Relaxed structures from a DFT study of the etch step *Sn + *OH + HCl(g) + H2O(g) → *Sn-Cl + H2O(g) + H2O(g) (HCl turning OH into H2O, with H2O as the proton's relay) on hydroxylated rutile SnO2(110), with 4.7 terminal OH and 4.7 bridging OH per nm²

They can include metastable forms, forms that only their symmetry keeps from distorting, and reference structures, such as a clean host or a free molecule. Many lattices were held, and may come from another functional. Learned potentials proposed many of the starting structures, and made any amorphous part.

A slab (1 Cl, 27 H, 109 O and 48 Sn atoms), relaxed in r2SCAN+rVV10 with the first 90 atoms held:
185
Lattice="11.7086 0 0 4.0184 10.9974 0 0 0 30" pbc="T T F"
H 0.828 0.143 6.003
H 3.453 1.976 6.006
H 6.062 3.806 6
H 8.692 5.643 6.003
H 11.317 7.475 6.007
H 13.927 9.304 6.001
O 2.922 1.295 6.444
O 5.537 3.125 6.444
O 8.164 4.962 6.444
O 10.786 6.794 6.445
O 13.402 8.622 6.445
O 4.319 10.459 6.444
H 6.565 1.755 6.693
H 9.187 3.588 6.692
H 11.807 5.422 6.694
H 2.718 7.256 6.695
H 5.341 9.089 6.694
H 7.963 10.921 6.693
O 7.095 1.01 7.107
O 9.716 2.843 7.107
O 12.337 4.676 7.109
O 3.249 6.51 7.108
O 5.871 8.343 7.108
O 8.492 10.176 7.108
O 9.669 0.12 8.24
O 12.29 1.953 8.241
O 3.202 3.786 8.242
O 5.824 5.619 8.24
O 8.445 7.452 8.241
O 11.066 9.284 8.242
Sn 2.659 1.777 8.392
Sn 5.279 3.61 8.392
Sn 7.901 5.443 8.391
Sn 10.522 7.275 8.392
Sn 13.143 9.109 8.392
Sn 4.056 10.942 8.392
Sn 8.5 1.793 8.464
Sn 11.122 3.626 8.466
Sn 2.034 5.459 8.466
Sn 4.655 7.292 8.465
Sn 7.277 9.125 8.466
Sn 9.898 10.958 8.466
O 4.719 1.633 8.638
O 7.339 3.466 8.635
O 9.961 5.299 8.638
O 12.582 7.132 8.639
O 3.494 8.965 8.635
O 6.116 10.798 8.637
O 7.262 0.776 9.745
O 9.883 2.609 9.745
O 12.504 4.442 9.746
O 3.417 6.274 9.745
O 6.038 8.107 9.745
O 8.659 9.94 9.746
O 11.658 0.071 10.449
O 2.571 1.904 10.45
O 5.192 3.738 10.449
O 7.813 5.571 10.449
O 10.434 7.403 10.45
O 13.055 9.236 10.45
Sn 1.314 0.911 11.747
O 5.114 1.058 11.712
Sn 3.936 2.744 11.747
O 7.735 2.891 11.712
Sn 6.556 4.577 11.747
O 10.356 4.724 11.713
Sn 9.178 6.41 11.747
O 12.977 6.557 11.713
Sn 11.799 8.243 11.747
O 3.89 8.39 11.713
Sn 14.42 10.076 11.748
O 6.511 10.223 11.714
Sn 7.173 0.905 11.802
Sn 9.794 2.737 11.802
Sn 12.415 4.57 11.802
Sn 3.328 6.403 11.802
Sn 5.949 8.236 11.802
Sn 8.57 10.069 11.803
O 9.226 0.759 11.857
O 11.847 2.592 11.857
O 2.76 4.425 11.857
O 5.381 6.258 11.858
O 8.002 8.091 11.858
O 10.623 9.924 11.857
O 2.657 1.782 13.054
O 5.278 3.615 13.054
O 7.899 5.448 13.054
O 10.52 7.281 13.055
O 13.141 9.114 13.055
O 4.054 10.947 13.054
O 7.123 0.983 13.855
O 9.739 2.811 13.856
O 12.362 4.647 13.853
O 3.274 6.48 13.854
O 5.894 8.315 13.854
O 8.514 10.147 13.852
O 9.639 0.171 15.046
O 12.262 2 15.048
O 3.171 3.833 15.049
O 5.796 5.669 15.039
O 8.415 7.5 15.044
O 11.035 9.331 15.047
Sn 11.691 0.023 15.106
Sn 2.605 1.855 15.105
Sn 5.226 3.692 15.104
Sn 7.847 5.522 15.107
Sn 10.467 7.354 15.107
Sn 13.088 9.19 15.107
Sn 5.843 0.018 15.16
O 4.663 1.703 15.206
Sn 8.464 1.852 15.178
O 7.286 3.535 15.199
Sn 11.082 3.68 15.16
O 9.906 5.367 15.207
Sn 13.706 5.518 15.166
O 12.527 7.202 15.201
Sn 4.618 7.348 15.165
O 3.439 9.034 15.206
Sn 7.238 9.18 15.166
O 6.06 10.866 15.204
O 7.208 0.844 16.467
O 9.838 2.693 16.481
O 12.449 4.511 16.458
O 3.371 6.347 16.469
O 5.986 8.18 16.469
O 8.608 10.015 16.462
O 11.591 0.16 17.169
O 2.513 1.983 17.174
O 5.138 3.834 17.16
O 7.756 5.654 17.169
O 10.368 7.485 17.173
O 12.995 9.33 17.169
O 7.677 2.956 18.246
O 12.922 6.64 18.219
O 5.055 1.125 18.272
O 10.317 4.801 18.328
O 3.835 8.462 18.287
O 6.448 10.296 18.258
Sn 1.268 0.968 18.446
Sn 3.908 2.803 18.439
Sn 11.758 8.303 18.447
Sn 7.117 0.986 18.528
Sn 6.522 4.632 18.463
Sn 12.361 4.662 18.506
Sn 3.272 6.479 18.535
Sn 9.131 6.467 18.462
Sn 5.891 8.318 18.531
Sn 8.51 10.148 18.52
Sn 14.379 10.132 18.462
Sn 9.736 2.818 18.554
O 9.195 0.806 18.683
O 11.826 2.653 18.719
O 2.728 4.46 18.662
O 5.348 6.312 18.71
O 7.968 8.144 18.682
O 10.583 9.974 18.692
O 2.691 1.735 19.842
O 5.303 3.573 19.792
O 7.929 5.41 19.814
O 10.532 7.266 19.821
O 13.15 9.089 19.817
O 4.081 10.921 19.818
H 3.247 0.949 20.211
H 5.825 2.845 20.248
H 8.459 4.648 20.233
H 4.613 10.181 20.244
H 11.025 6.537 20.279
H 13.655 8.353 20.276
O 6.875 1.488 20.476
O 9.387 3.289 20.482
O 12.234 5.142 20.498
O 2.799 6.882 20.45
O 5.691 8.862 20.479
O 8.193 10.663 20.464
H 12.992 5.758 20.641
H 8.811 2.62 20.885
H 7.628 9.993 20.884
H 6.403 0.801 20.967
H 5.339 8.155 21.038
H 2.035 2.692 21.198
H 3.257 6.345 21.155
H 12.792 3.98 21.377
O 1.689 3.319 21.877
H 2.556 3.944 22.186
Cl 3.845 4.984 22.513

A slab (1 Cl, 27 H, 109 O and 48 Sn atoms), relaxed in r2SCAN+rVV10 with the first 90 atoms held:
185
Lattice="11.7086 0 0 4.0184 10.9974 0 0 0 30" pbc="T T F"
H 0.828 0.143 6.003
H 3.453 1.976 6.006
H 6.062 3.806 6
H 8.692 5.643 6.003
H 11.317 7.475 6.007
H 13.927 9.304 6.001
O 2.922 1.295 6.444
O 5.537 3.125 6.444
O 8.164 4.962 6.444
O 10.786 6.794 6.445
O 13.402 8.622 6.445
O 4.319 10.459 6.444
H 6.565 1.755 6.693
H 9.187 3.588 6.692
H 11.807 5.422 6.694
H 2.718 7.256 6.695
H 5.341 9.089 6.694
H 7.963 10.921 6.693
O 7.095 1.01 7.107
O 9.716 2.843 7.107
O 12.337 4.676 7.109
O 3.249 6.51 7.108
O 5.871 8.343 7.108
O 8.492 10.176 7.108
O 9.669 0.12 8.24
O 12.29 1.953 8.241
O 3.202 3.786 8.242
O 5.824 5.619 8.24
O 8.445 7.452 8.241
O 11.066 9.284 8.242
Sn 2.659 1.777 8.392
Sn 5.279 3.61 8.392
Sn 7.901 5.443 8.391
Sn 10.522 7.275 8.392
Sn 13.143 9.109 8.392
Sn 4.056 10.942 8.392
Sn 8.5 1.793 8.464
Sn 11.122 3.626 8.466
Sn 2.034 5.459 8.466
Sn 4.655 7.292 8.465
Sn 7.277 9.125 8.466
Sn 9.898 10.958 8.466
O 4.719 1.633 8.638
O 7.339 3.466 8.635
O 9.961 5.299 8.638
O 12.582 7.132 8.639
O 3.494 8.965 8.635
O 6.116 10.798 8.637
O 7.262 0.776 9.745
O 9.883 2.609 9.745
O 12.504 4.442 9.746
O 3.417 6.274 9.745
O 6.038 8.107 9.745
O 8.659 9.94 9.746
O 11.658 0.071 10.449
O 2.571 1.904 10.45
O 5.192 3.738 10.449
O 7.813 5.571 10.449
O 10.434 7.403 10.45
O 13.055 9.236 10.45
Sn 1.314 0.911 11.747
O 5.114 1.058 11.712
Sn 3.936 2.744 11.747
O 7.735 2.891 11.712
Sn 6.556 4.577 11.747
O 10.356 4.724 11.713
Sn 9.178 6.41 11.747
O 12.977 6.557 11.713
Sn 11.799 8.243 11.747
O 3.89 8.39 11.713
Sn 14.42 10.076 11.748
O 6.511 10.223 11.714
Sn 7.173 0.905 11.802
Sn 9.794 2.737 11.802
Sn 12.415 4.57 11.802
Sn 3.328 6.403 11.802
Sn 5.949 8.236 11.802
Sn 8.57 10.069 11.803
O 9.226 0.759 11.857
O 11.847 2.592 11.857
O 2.76 4.425 11.857
O 5.381 6.258 11.858
O 8.002 8.091 11.858
O 10.623 9.924 11.857
O 2.657 1.782 13.054
O 5.278 3.615 13.054
O 7.899 5.448 13.054
O 10.52 7.281 13.055
O 13.141 9.114 13.055
O 4.054 10.947 13.054
O 7.12 0.982 13.852
O 9.743 2.815 13.855
O 12.362 4.644 13.854
O 3.277 6.479 13.855
O 5.895 8.309 13.855
O 8.515 10.144 13.852
O 9.639 0.168 15.042
O 12.259 2 15.05
O 5.795 5.665 15.05
O 8.414 7.499 15.049
O 11.037 9.334 15.045
Sn 11.692 0.022 15.107
Sn 2.605 1.855 15.104
Sn 5.228 3.688 15.107
O 3.177 3.833 15.05
Sn 7.848 5.521 15.108
Sn 10.469 7.354 15.105
Sn 13.091 9.187 15.108
Sn 5.843 0.016 15.16
O 4.666 1.701 15.202
Sn 8.466 1.849 15.16
O 7.286 3.533 15.208
Sn 11.084 3.682 15.172
O 9.906 5.367 15.198
Sn 13.708 5.516 15.164
O 12.528 7.201 15.203
Sn 4.619 7.347 15.172
O 3.44 9.032 15.202
Sn 7.237 9.179 15.165
O 6.061 10.866 15.202
O 7.211 0.858 16.464
O 9.822 2.68 16.475
O 12.46 4.514 16.462
O 3.368 6.346 16.47
O 5.987 8.184 16.475
O 8.606 10.018 16.46
O 11.596 0.152 17.169
O 2.519 1.981 17.164
O 5.147 3.814 17.176
O 7.757 5.644 17.173
O 10.375 7.488 17.162
O 12.999 9.329 17.169
O 10.3 4.795 18.234
O 5.062 1.129 18.279
O 12.926 6.625 18.265
O 3.834 8.459 18.28
O 6.463 10.292 18.282
Sn 1.278 0.966 18.45
Sn 3.894 2.801 18.448
O 7.678 2.947 18.352
Sn 11.764 8.293 18.448
Sn 7.12 0.968 18.52
Sn 9.749 2.82 18.542
Sn 6.523 4.635 18.464
Sn 12.359 4.651 18.522
Sn 3.273 6.483 18.536
Sn 9.145 6.465 18.454
Sn 5.892 8.316 18.544
Sn 8.516 10.142 18.515
Sn 14.383 10.132 18.465
O 9.19 0.812 18.722
O 11.827 2.64 18.659
O 2.728 4.471 18.686
O 5.353 6.303 18.69
O 7.973 8.138 18.69
O 10.589 9.962 18.657
O 2.685 1.751 19.813
O 5.292 3.587 19.828
O 7.934 5.411 19.822
O 10.553 7.241 19.81
O 13.147 9.095 19.811
O 4.077 10.936 19.811
H 3.216 1.008 20.228
H 8.473 4.676 20.247
H 11.093 6.485 20.215
H 5.799 2.85 20.259
H 13.675 8.38 20.276
H 4.592 10.201 20.264
O 6.758 1.277 20.518
O 9.602 3.392 20.476
O 12.056 5.13 20.468
O 3.021 6.966 20.482
O 5.635 8.815 20.487
O 8.298 10.65 20.476
H 6.056 0.649 20.777
H 11.44 4.474 20.839
H 2.513 6.285 20.946
H 5.066 8.169 20.934
H 7.806 9.967 20.956
H 9.416 2.653 21.091
H 8.044 1.128 21.531
O 8.883 1.2 22.073
H 13.848 10.786 22.327
Cl 14.587 9.757 22.708
H 8.602 1.455 22.959

A slab (1 Cl, 23 H, 107 O and 48 Sn atoms), relaxed in r2SCAN+rVV10 with the first 90 atoms held:
179
Lattice="11.7086 0 0 4.0184 10.9974 0 0 0 30" pbc="T T F"
H 0.828 0.143 6.003
H 3.453 1.976 6.006
H 6.062 3.806 6
H 8.692 5.643 6.003
H 11.317 7.475 6.007
H 13.927 9.304 6.001
O 2.922 1.295 6.444
O 5.537 3.125 6.444
O 8.164 4.962 6.444
O 10.786 6.794 6.445
O 13.402 8.622 6.445
O 4.319 10.459 6.444
H 6.565 1.755 6.693
H 9.187 3.588 6.692
H 11.807 5.422 6.694
H 2.718 7.256 6.695
H 5.341 9.089 6.694
H 7.963 10.921 6.693
O 7.095 1.01 7.107
O 9.716 2.843 7.107
O 12.337 4.676 7.109
O 3.249 6.51 7.108
O 5.871 8.343 7.108
O 8.492 10.176 7.108
O 9.669 0.12 8.24
O 12.29 1.953 8.241
O 3.202 3.786 8.242
O 5.824 5.619 8.24
O 8.445 7.452 8.241
O 11.066 9.284 8.242
Sn 2.659 1.777 8.392
Sn 5.279 3.61 8.392
Sn 7.901 5.443 8.391
Sn 10.522 7.275 8.392
Sn 13.143 9.109 8.392
Sn 4.056 10.942 8.392
Sn 8.5 1.793 8.464
Sn 11.122 3.626 8.466
Sn 2.034 5.459 8.466
Sn 4.655 7.292 8.465
Sn 7.277 9.125 8.466
Sn 9.898 10.958 8.466
O 4.719 1.633 8.638
O 7.339 3.466 8.635
O 9.961 5.299 8.638
O 12.582 7.132 8.639
O 3.494 8.965 8.635
O 6.116 10.798 8.637
O 7.262 0.776 9.745
O 9.883 2.609 9.745
O 12.504 4.442 9.746
O 3.417 6.274 9.745
O 6.038 8.107 9.745
O 8.659 9.94 9.746
O 11.658 0.071 10.449
O 2.571 1.904 10.45
O 5.192 3.738 10.449
O 7.813 5.571 10.449
O 10.434 7.403 10.45
O 13.055 9.236 10.45
Sn 1.314 0.911 11.747
O 5.114 1.058 11.712
Sn 3.936 2.744 11.747
O 7.735 2.891 11.712
Sn 6.556 4.577 11.747
O 10.356 4.724 11.713
Sn 9.178 6.41 11.747
O 12.977 6.557 11.713
Sn 11.799 8.243 11.747
O 3.89 8.39 11.713
Sn 14.42 10.076 11.748
O 6.511 10.223 11.714
Sn 7.173 0.905 11.802
Sn 9.794 2.737 11.802
Sn 12.415 4.57 11.802
Sn 3.328 6.403 11.802
Sn 5.949 8.236 11.802
Sn 8.57 10.069 11.803
O 9.226 0.759 11.857
O 11.847 2.592 11.857
O 2.76 4.425 11.857
O 5.381 6.258 11.858
O 8.002 8.091 11.858
O 10.623 9.924 11.857
O 2.657 1.782 13.054
O 5.278 3.615 13.054
O 7.899 5.448 13.054
O 10.52 7.281 13.055
O 13.141 9.114 13.055
O 4.054 10.947 13.054
O 7.123 0.973 13.857
O 9.744 2.805 13.855
O 12.366 4.638 13.853
O 3.278 6.472 13.852
O 5.904 8.306 13.853
O 8.524 10.139 13.858
Sn 11.697 0.015 15.105
O 9.643 0.159 15.05
Sn 2.612 1.846 15.105
O 12.266 1.994 15.054
Sn 5.233 3.678 15.11
O 3.181 3.824 15.052
Sn 7.852 5.515 15.105
O 5.799 5.655 15.053
Sn 10.475 7.345 15.106
O 8.422 7.494 15.056
Sn 13.096 9.178 15.107
O 11.043 9.325 15.051
Sn 5.851 0.007 15.173
O 4.672 1.693 15.206
Sn 8.467 1.839 15.168
O 7.29 3.526 15.205
Sn 11.088 3.674 15.167
O 9.911 5.359 15.194
Sn 13.712 5.505 15.164
O 12.534 7.191 15.197
Sn 4.624 7.339 15.159
O 3.446 9.024 15.199
Sn 7.248 9.177 15.171
O 6.066 10.858 15.193
O 7.211 0.85 16.482
O 9.827 2.679 16.47
O 12.46 4.506 16.463
O 3.375 6.336 16.463
O 5.995 8.164 16.457
O 8.61 10.026 16.481
O 11.608 0.141 17.164
O 2.539 1.961 17.168
O 5.151 3.789 17.183
O 7.771 5.626 17.168
O 10.39 7.47 17.166
O 13.004 9.307 17.169
O 6.457 10.269 18.238
O 7.68 2.931 18.338
O 10.311 4.778 18.257
O 12.937 6.609 18.272
O 3.847 8.437 18.267
O 5.099 1.124 18.373
Sn 14.4 10.108 18.449
Sn 1.289 0.946 18.451
Sn 3.899 2.782 18.465
Sn 9.758 2.803 18.531
Sn 6.532 4.622 18.455
Sn 12.368 4.635 18.525
Sn 3.286 6.462 18.525
Sn 9.154 6.451 18.452
Sn 5.905 8.299 18.514
Sn 11.775 8.278 18.456
Sn 7.147 0.944 18.55
Sn 8.519 10.131 18.553
O 9.22 0.793 18.672
O 11.833 2.623 18.668
O 2.733 4.457 18.678
O 5.364 6.294 18.673
O 7.979 8.117 18.672
O 10.596 9.947 18.672
O 2.692 1.72 19.814
O 5.253 3.656 19.83
O 7.94 5.398 19.816
O 10.56 7.226 19.812
O 13.184 9.062 19.811
O 4.091 10.894 19.812
H 3.216 0.947 20.224
H 8.485 4.658 20.227
H 11.095 6.474 20.223
H 13.715 8.315 20.228
H 4.626 10.145 20.224
H 5.713 2.997 20.396
O 9.565 3.342 20.479
O 12.092 5.122 20.475
O 3.03 6.956 20.476
O 5.641 8.794 20.468
O 8.118 10.571 20.48
H 7.519 9.898 20.842
H 11.528 4.452 20.894
H 2.512 6.274 20.929
H 5.118 8.114 20.918
Cl 7.011 1.271 20.957
H 9.086 2.662 20.977
